Simulation summary

CrN in #187 by PBE => mass density 6.81 g cm⁻³, cohesive energy 5.21 eV atom⁻¹, total DOS at the Fermi energy 0.74 per eV per atom [experiment: CrN (cubic, Fm-3m): density 6.14 g/cm³ (theoretical density); CrN (rock-salt, Fm-3m): cohesive energy 5.15 eV per atom]
Y₂SiS in #166 by r2SCAN+rVV10 => mass density 4.27 g cm⁻³, formation energy ΔEcp relative to the most competing phases 59 meV atom⁻¹, cohesive energy 5.75 eV atom⁻¹, total DOS at the Fermi energy 0.21 per eV per atom
AlPS in #198 by PBE => mass density 2.89 g cm⁻³, formation energy ΔEcp relative to the most competing phases 143 meV atom⁻¹, cohesive energy 3.91 eV atom⁻¹
CaMg₂As₂ in #164 by r²SCAN => mass density 3.40 g cm⁻³, cohesive energy 3.39 eV atom⁻¹ [experiment: density 3.4 g/cm³ (Al2CaSi2 type, X-ray density)]